copper dialuminide (I4/mcm), Cl-O complex (off-center substitutional Cl at the Al site, interstitial O), theta phase, supercell of 96 atoms when defect-free by RPBE on rescaled r2SCAN geometries (remark: not checked against measurements; the lone Cl has another site of nearly the same energy; may include binding to the vacancy beside Cl; only an order of magnitude, with no vibrational entropy) -> log10 of the equilibrium pairing constant (the pairs' concentration over the product of the lone atoms', all per host atom, in dilute solution at 100 °C) 4.8, log10 of the equilibrium pairing constant (the pairs' concentration over the product of the lone atoms', all per host atom, in dilute solution at 400 °C) 2.9
ruthenium (P6$_{3}$/mmc), Si-Cl complex (substitutional Si and off-center substitutional Cl on two Ru sites), 96 atoms in the defect-free supercell by PBEsol on rescaled r2SCAN geometries (remark: not checked against measurements; may include binding to the vacancy beside Cl; the interaction reaches far, so further shells and periodic images may matter; only an order of magnitude, with no vibrational entropy) -> log10 of the equilibrium pairing constant (the pairs' concentration over the product of the lone atoms', all per host atom, in dilute solution at 100 °C) 4.9, log10 of the equilibrium pairing constant (the pairs' concentration over the product of the lone atoms', all per host atom, in dilute solution at 400 °C) 3.0